When Eu3Sc2Sb3O14 (space group Cm, no. 8) is calculated with r2SCAN, the magnetization M is 0.91 Bohr magnetons per atom.
When Y2Pd4CuP3 (space group P-4m2) is calculated with r2SCAN, the imaginary dielectric function ε_2 (interband only) at 0.5 eV is 56, the imaginary dielectric function ε_2 (interband only) at 0.75 eV is 42, the imaginary dielectric function ε_2 (interband only) at 1 eV is 28, the imaginary dielectric function ε_2 (interband only) at 1.25 eV is 19, the imaginary dielectric function ε_2 (interband only) at 1.5 eV is 17 and the imaginary dielectric function ε_2 (interband only) at 2 eV is 14.
When C8H16CuF6N4O4V (space group P2/c, no. 13) is calculated with r2SCAN+rVV10 shifted to the HSE06 gap, the photon energy at which the direct absorption coefficient reaches 1 μm⁻¹ is 4.11 eV, the calculated absorption onset relative to the band gap is 0.82 eV, the photon energy at which the direct absorption coefficient reaches 10 μm⁻¹ is 4.16 eV, the α_dir(589 nm) is 0.00 per μm and the maximum theoretical PV efficiency for a 0.5-micrometer-thick absorber (direct absorption only) is 0.1 %.
We ran r2SCAN on Li6Ir2O7 (space group P-1) and found that its electron effective mass along a direction 9° from [001] is 2.0 m_e, its electron effective mass at 4° from [110] is 5.5 m_e and its electron effective mass at 15° from [1−10] is 23 m_e.
When ZnVAsO6 (space group P-31c, no. 163) is calculated with r2SCAN, the shear modulus G is 60.3 GPa, the E is 161 GPa, the ν is 0.33, the density is 5.27 g cm⁻³, the bulk modulus −V(∂P/∂V) is 151 GPa and the universal anisotropy index A^U is 0.97.
We ran r2SCAN+rVV10 on the Mössbauer hyperfine parameters of 121Sb in C6H18FeHgN4S5Sb2 (space group P-1, no. 2) and found that its ⟨δ⟩ relative to InSb is -3.86 mm/s.
When Fe3Ir5 (space group Cmmm) is calculated with r2SCAN, the average volume per atom is 13.6 Å3/atom.
We ran r2SCAN on TiRh2Al8 (space group Immm) and found that its titanium 3d occupation number per atom is 3.2, its titanium 3d band centre (filled states only, Fermi level at zero) is -1.33 eV, its rhodium 4d occupation number per atom is 8.5, its rhodium 4d band centre (filled states only, Fermi level at zero) is -3.21 eV, its aluminum 3p occupation number per atom is 2.1 and its aluminum 3p band centre (filled states only, Fermi level at zero) is -3.81 eV.
We ran r2SCAN on Zr4TiGa3 (space group Pmm2, no. 25) and found that its imaginary dielectric function ε_2 (interband only) at 3 eV is 12 and its imaginary dielectric function ε_2 (interband only) at 5 eV is 8.3.
We ran r2SCAN on Ti4Mo2Al3 (space group C2/m, no. 12) and found that its absorptive part ε_2 of the interband dielectric function averaged from 800 to 2500 nm is 41.
When Ca2MgAu2 (space group P4/mbm, no. 127) is calculated with r2SCAN, the unscreened plasma frequency is 4.90 eV, the RMS Fermi velocity is 6.68 ×10⁵ m/s, the product of resistivity and mean free path is 15.0 ×10⁻¹⁶ Ω m², the lowest free-carrier plasma energy is 4.65 eV, the maximum plasma frequency is 5.02 eV and the product of bulk resistivity and mean free path (ρ_0λ) along the optimal axis is 14.5 ×10⁻¹⁶ Ω m².
When Na4Tl3AgO8 (space group C2/m, no. 12) is calculated with r2SCAN, the mean Bader atomic volume of sodium is 8.2 Å3, the mean Bader atomic volume of thallium is 16.0 Å3, the mean Bader atomic volume of silver is 14.3 Å3 and the mean Bader atomic volume of oxygen is 14.8 Å3.
We ran r2SCAN+rVV10 on NaAgPb2Cl6 (space group R3, no. 146) and found that its m_e* is 1.80 m_e.
When Sc4RhGa3 (space group P4/mmm, no. 123) is calculated with r2SCAN, the average partial charge on scandium by Bader partitioning is 1.44 e, the average partial charge on rhodium by Bader partitioning is -1.77 e and the average partial charge on gallium by Bader partitioning is -1.34 e.
When Rb2LiBP2 (space group C2/m) is calculated with r2SCAN+rVV10, the nearest-neighbour bond length d(B–P) is 1.77 angstrom, the nearest-neighbour bond length d(Li–P) is 2.64 angstrom and the nearest-neighbour bond length d(Rb–B) is 3.16 angstrom.
We ran r2SCAN+U shifted to the HSE06 gap on NiPdF6 (space group Fm-3m, no. 225) and found that its photon energy at which the direct absorption coefficient reaches 10 μm⁻¹ is 4.07 eV, its α_dir(589 nm) is 0.00 per μm and its maximum theoretical PV efficiency for a 0.5-micrometer-thick absorber (direct absorption only) is 2.7 %.
When BaV2O6 (space group C2/m) is calculated with r2SCAN, the energy spacing of the two uppermost valence bands is 0.17 eV.
We ran r2SCAN on Ni2Zn (space group P-3m1, no. 164) and found that its reflectivity at 450 nm is 52 %, its reflectivity at 550 nm is 60 %, its reflectivity at 633 nm is 63 % and its reflectivity at 650 nm is 63 %.
When La3Ga2Ge2 (space group C2/m, no. 12) is calculated with r2SCAN, the C11 is 137 GPa, the C12 is 28.8 GPa, the C13 is 31.4 GPa, the C22 is 127 GPa, the C23 is 52.7 GPa and the C33 is 119 GPa.
We ran r2SCAN on Au2InSb (space group P-6m2) and found that its C11 is 113 GPa, its C12 is 83.9 GPa, its C13 is 63.8 GPa, its C33 is 165 GPa and its C44 is 27.5 GPa.
When PtTeCl2 (space group P21/m) is calculated with r2SCAN+rVV10 shifted to the HSE06 gap, the calculated absorption onset relative to the band gap is 0.32 eV, the photon energy at which the direct absorption coefficient reaches 10 μm⁻¹ is 2.56 eV, the α_dir(589 nm) is 0.00 per μm and the maximum theoretical PV efficiency for a 0.5-micrometer-thick absorber (direct absorption only) is 12.4 %.
When Mo3CrRh4 (space group I4/mmm, no. 139) is calculated with r2SCAN, the mean Bader atomic volume of molybdenum is 13.5 Å3, the mean Bader atomic volume of chromium is 10.2 Å3 and the mean Bader atomic volume of rhodium is 15.7 Å3.
We ran r2SCAN on AlNb(PO4)2(SO4) (space group Cc, no. 9) and found that its energy spacing of the two uppermost valence bands is 0.15 eV.
When La6PSe5 (space group C2/m, no. 12) is calculated with r2SCAN+rVV10, the shear modulus G is 38.9 GPa, the E is 99.5 GPa, the ν is 0.28, the density is 6.22 g cm⁻³, the bulk modulus −V(∂P/∂V) is 75.2 GPa and the universal anisotropy index A^U is 2.3.
We ran r2SCAN on Ba2Au3Ge (space group Pmm2, no. 25) and found that its mean Bader atomic volume of barium is 26.7 Å3, its mean Bader atomic volume of gold is 30.1 Å3 and its mean Bader atomic volume of germanium is 25.6 Å3.
When La2Ag2GeSi (space group P3m1, no. 156) is calculated with r2SCAN, the reflectivity at 450 nm is 45 %, the reflectivity at 550 nm is 46 %, the reflectivity at 633 nm is 53 % and the reflectivity at 650 nm is 55 %.
When Ca3Ti2Si4O14 (space group C2/c, no. 15) is calculated with r2SCAN+U shifted to the HSE06 gap, the calculated absorption onset relative to the band gap is 0.01 eV, the photon energy at which the direct absorption coefficient reaches 10 μm⁻¹ is 5.61 eV, the α_dir(589 nm) is 0.00 per μm and the maximum theoretical PV efficiency for a 0.5-micrometer-thick absorber (direct absorption only) is 7.3 %.
We ran r2SCAN on La2Y3Ag3 (space group Immm) and found that its ΔH_f is -0.19 eV atom⁻¹.
When C6H22Cl4N2Sn (space group P-1, no. 2) is calculated with r2SCAN+rVV10 shifted to the HSE06 gap, the photon energy at which the direct absorption coefficient reaches 1 μm⁻¹ is 5.97 eV, the calculated absorption onset relative to the band gap is 0.28 eV, the photon energy at which the direct absorption coefficient reaches 10 μm⁻¹ is 6.36 eV, the α_dir(589 nm) is 0.00 per μm and the maximum theoretical PV efficiency for a 0.5-micrometer-thick absorber (direct absorption only) is 0.0 %.
When ScCoBC (space group P4/nmm, no. 129) is calculated with r2SCAN, the imaginary dielectric function ε_2 (interband only) at 3 eV is 12 and the imaginary dielectric function ε_2 (interband only) at 5 eV is 7.3.
We ran r2SCAN on SrRh3Ge2 (space group P6/mmm, no. 191) and found that its shear modulus G is 78.9 GPa, its E is 200 GPa, its ν is 0.27, its density is 8.52 g cm⁻³, its bulk modulus −V(∂P/∂V) is 142 GPa and its universal anisotropy index A^U is 0.09.
When SbP3O9 (space group Cc) is calculated with r2SCAN, the bulk elastic modulus is 44 GPa.